Simulation summary

compound, space group, theory, remark, result
ordered SbSeBr0.75Cl0.25, P3m1, HSE03, doubtful: it includes the strain energy of another functional's geometry, mixing energy relative to SbSeCl and SbSeBr in the P3m1 structure 0.042 meV atom⁻¹
HfVO4, I41md, PBEsol, -, density of states within about 0.4 eV of the Fermi energy 0.355 states/eV per atom; spin polarisation in the vicinity of the Fermi level 93.58 %; Voigt–Reuss–Hill shear modulus 99.85 GPa; VRH-averaged elastic modulus E 260.8 GPa; maximum phonon frequency at Γ (simulation cell) 795.0 cm⁻¹; largest local spin magnetic moment μ_spin 0.847 Bohr magnetons